Crystal & Case & Functional & Remark & Result \\
\hline
amorphous In-Zn oxide (In:Zn = 1:5) & O atom (bonded to 1 In and 3 Zn; 3.99 Å from the defect) at interstitial H (charge -1; as a hydroxyl; nearest metals In at 2.3 Å, Zn at 2.4 Å, Zn at 2.5 Å, Zn at 2.5 Å and Zn at 2.6 Å) & HSE06 on r2SCAN geometries & such values missed their lab check; a learned potential made the glass; metals trap two of the electrons, and in HSE06 such forms are almost never as stable as charge +1; the sign means little, as η is near 1 & ¹⁷O quadrupole coupling C_Q (eQV_zz/h) 2.12 MHz \\
gas-phase reaction NbF5(NHMe2) → NbF5 + HNMe2 & - & a collision-limit estimate on ωB97M(2)//PBE0-D3(BJ) & not checked against measurements & log10(k∞,max/s⁻¹) at 200 °C 3.2; log10(k∞,max/s⁻¹) at 300 °C 5.8; log10(k∞,max/s⁻¹) at 400 °C 7.6 \\
low-density amorphous InGaZnO$_4$ (5.53 g/cm³) & O atom (bonded to 2 In and 2 Ga; 3.20 Å from the defect) at an O vacancy holding two H (charge +2; as one H on metal and a hydroxyl; the missing O was bonded to 2 In and 1 Zn; nearest metals In at 2.1 Å, In at 2.1 Å, Zn at 2.6 Å, Zn at 3.6 Å and Zn at 3.6 Å) & HSE06 on r2SCAN geometries & such values missed their lab check; a learned potential made the glass & ¹⁷O quadrupole coupling C_Q (eQV_zz/h) 1.52 MHz \\
pristine amorphous HfO$_2$ & MoOCl4 adsorbed, slab cell with a surface area of 1.19 nm² & transition-state theory on HSE06-D3(BJ)//r2SCAN+rVV10 & not checked against measurements; one patch of a glass that a learned potential made; the adsorbed molecule has a nearly broken bond & Arrhenius activation energy E$_a$,des for desorption of the intact molecule, T = 250 °C 2.91 eV; log10[k$_{des}$,mol (s⁻¹)] at 150 °C -17.0; log10[k$_{des}$,mol (s⁻¹)] at 250 °C -10.4; log10[k$_{des}$,mol (s⁻¹)] at 350 °C -5.9; log10[k$_{des}$,mol (s⁻¹)] at 450 °C -2.7 \\